DFT results

DFT-r2SCAN predicts that AgAlS<sub>2</sub> (silver aluminium sulfide) (Pna2<sub>1</sub>) has an elastic stiffness constant C<sub>11</sub> of 91.8 GPa, an elastic stiffness constant C<sub>12</sub> of 55.6 GPa, an elastic stiffness constant C<sub>13</sub> of 50.1 GPa, an elastic stiffness constant C<sub>22</sub> of 96.0 GPa, an elastic stiffness constant C<sub>23</sub> of 53.2 GPa and an elastic stiffness constant C<sub>33</sub> of 119 GPa.

DFT-r2SCAN gives BaSn<sub>4</sub> (Cmcm) an elastic stiffness constant C<sub>11</sub> of 62.9 GPa, an elastic stiffness constant C<sub>12</sub> of 36.1 GPa, an elastic stiffness constant C<sub>13</sub> of 35.7 GPa, an elastic stiffness constant C<sub>22</sub> of 70.9 GPa, an elastic stiffness constant C<sub>23</sub> of 22.6 GPa and an elastic stiffness constant C<sub>33</sub> of 59.3 GPa.

DFT-r2SCAN gives stillwellite-type PrGeBO5 (P31) an elastic stiffness constant C<sub>11</sub> of 233 GPa, an elastic stiffness constant C<sub>12</sub> of 95.9 GPa, an elastic stiffness constant C<sub>13</sub> of 99.0 GPa, an elastic stiffness constant C<sub>33</sub> of 287 GPa, an elastic stiffness constant C<sub>44</sub> of 68.1 GPa and an elastic stiffness constant C<sub>14</sub> of -6.1 GPa.

DFT-r2SCAN predicts that Zr<sub>4</sub>Ru<sub>2</sub>In<sub>5</sub> (P2/m) has an elastic stiffness constant C<sub>11</sub> of 157 GPa, an elastic stiffness constant C<sub>12</sub> of 58.7 GPa, an elastic stiffness constant C<sub>13</sub> of 70.6 GPa, an elastic stiffness constant C<sub>22</sub> of 179 GPa, an elastic stiffness constant C<sub>23</sub> of 67.9 GPa and an elastic stiffness constant C<sub>33</sub> of 174 GPa.

DFT-r2SCAN predicts that ScTi4Se8 (C2) has an elastic stiffness constant C<sub>44</sub> of 28.9 GPa, an elastic stiffness constant C<sub>55</sub> of 33.2 GPa, an elastic stiffness constant C<sub>66</sub> of 46.7 GPa, an elastic stiffness constant C<sub>15</sub> of 8.8 GPa, an elastic stiffness constant C<sub>25</sub> of -7.2 GPa and an elastic stiffness constant C<sub>35</sub> of 0.4 GPa.

r2SCAN+U predicts that MgVP<sub>2</sub>O<sub>7</sub> (P-1) has an elastic stiffness constant C<sub>44</sub> of 59.8 GPa, an elastic stiffness constant C<sub>55</sub> of 49.8 GPa, an elastic stiffness constant C<sub>66</sub> of 48.7 GPa, an elastic stiffness constant C<sub>14</sub> of -5.6 GPa, an elastic stiffness constant C<sub>15</sub> of 24.1 GPa and an elastic stiffness constant C<sub>16</sub> of -1.5 GPa.

DFT-r2SCAN predicts that Y<sub>2</sub>ZrAs<sub>3</sub> (I4/mmm) has an elastic stiffness constant C<sub>11</sub> of 173 GPa, an elastic stiffness constant C<sub>12</sub> of 80.7 GPa, an elastic stiffness constant C<sub>13</sub> of 28.2 GPa, an elastic stiffness constant C<sub>33</sub> of 230 GPa, an elastic stiffness constant C<sub>44</sub> of 48.2 GPa and an elastic stiffness constant C<sub>66</sub> of 96.8 GPa.

DFT-r2SCAN predicts that WFeIr<sub>2</sub> (I4/mmm) has an elastic stiffness constant C<sub>11</sub> of 420 GPa, an elastic stiffness constant C<sub>12</sub> of 246 GPa, an elastic stiffness constant C<sub>13</sub> of 237 GPa, an elastic stiffness constant C<sub>33</sub> of 505 GPa, an elastic stiffness constant C<sub>44</sub> of 193 GPa and an elastic stiffness constant C<sub>66</sub> of 246 GPa.